Calculated properties

Experimentally, As2Te3 (C2/m) has a formation enthalpy of -38 kJ/mol.
Q: What does r2SCAN+rVV10 give for As2Te3 in R-3c (remark: doubtful: it includes the strain energy of another functional's geometry)?
A: The formation energy per atom is 0.15 eV/atom.

Q: What does HSE06 hybrid DFT give for B20 PtAl in P213 (+1% uniaxial strain along [110])?
A: The DOS within ~0.2 eV of EF is 0.155 states/eV per atom, the energy difference ΔE with respect to the unstrained lattice is 0.964 meV atom⁻¹ and the stress along the uniaxial loading direction (positive for tension) is 2.186 GPa.

Task: estimate the r2SCAN meta-GGA result for Ag4Cu3Al in #139 (keeping the Pt4Cu3Al lattice).
Answer: computed band gap 0.00 eV

Q: What does DFT-LDA give for Sr4Sn3Si in #25?
A: The DOS within ~0.2 eV of EF is 0.428 states/eV per atom.

Task: estimate the DFT (PBEsol) result for TaAl2 in #62.
Answer: average volume per atom 15.9 Å^3/atom

Q: What does r2SCAN meta-GGA give for Ti3Te4 in P63/m (on the lattice of Sb3Te4)?
A: The mean nearest-neighbour (NN) spacing is 2.803 angstrom and the mean Ti-site bond distance (CN = 5) is 2.951 angstrom.

Q: What does HSE06 hybrid DFT give for Cd2Zn3Se5 in #119 (+2.4% equibiaxial strain in (001))?
A: The computed band gap is 1.79 eV.

Q: What does DFT (PBEsol) give for RuNi3Pt2 in #156?
A: The DOS within ~0.2 eV of EF is 1.563 states/eV per atom, the spin polarization P close to the Fermi level is -42.49 %, the largest atomic spin magnetic moment is 0.677 μ_B, the magneto-crystalline anisotropy energy per atom (positive values indicate an easy axis) is -0.033 meV atom⁻¹, the uniaxial magnetocrystalline anisotropy constant Ku (positive for easy axis) is -0.412 MJ/m³ and the orbital magnetic moment of the most magnetic element is 0.047 μ_B.

Q: What does SevenNet-0+D3(BJ) (machine-learned potential) give for Sr2SI2 in #166?
A: The isotropic shear modulus μ (Hill approximation) is 8.38 GPa, the Young's modulus (Voigt–Reuss–Hill average) is 21.95 GPa, the elastic modulus C11 is 42.01 GPa, the elastic modulus C12 is 15.20 GPa, the elastic modulus C13 is 10.46 GPa and the elastic modulus C33 is 24.22 GPa.

Task: estimate the rSCAN result for LaAgZn2 in Fm-3m.
Answer: DOS within ~0.2 eV of EF 0.401 states/eV per atom and average electron speed at the Fermi level 4.898 10⁵ m/s

Q: What does r2SCAN meta-GGA give for Bi2TeO6 in #64 (uniaxial strain ε = -1% along [010])?
A: The a-axis length is 5.390 angstrom, the b-axis lattice constant is 16.48 angstrom, the c-axis lattice parameter is 5.403 angstrom, the D_calc is 8.880 g/cm³, the mean nearest-neighbour (NN) spacing is 2.059 angstrom and the shortest Te nearest-neighbour distance is 1.866 angstrom.

Q: What does r2SCAN meta-GGA give for Ta3Cd2 in I4/mmm?
A: The average volume per atom is 19.2 Å^3/atom.